Relaxed structures from a DFT study of the gas-phase abstraction Al(CH3CH(CH3)O)(CH3)2 + Cl → Al(CH3CH(CH2)O)(CH3)2 + HCl

They can include metastable forms and fragments. Learned potentials proposed many of the starting structures.

The reactants' complex (1 Al, 5 C, 1 Cl, 13 H and 1 O atoms, doublet), relaxed in ωB97X-D3(BJ):
21
pbc="F F F"
Al 0.713 1.179 -0.314
C 2.116 0.484 1.498
H 1.301 0.244 2.187
H 2.625 -0.338 0.988
H 2.648 1.43 1.636
C 2.117 1.618 -1.58
H 1.668 2.035 -2.498
H 2.809 2.375 -1.179
H 2.698 0.727 -1.868
C -2.521 -0.36 -0.555
H -2.576 0.731 -0.693
H -2.478 -0.837 -1.548
H -3.442 -0.69 -0.047
C -1.285 -0.733 0.257
H -1.352 -0.22 1.238
C -1.181 -2.234 0.499
H -0.278 -2.47 1.084
H -2.06 -2.608 1.048
H -1.114 -2.767 -0.463
O -0.118 -0.298 -0.423
Cl -0.289 2.732 0.736
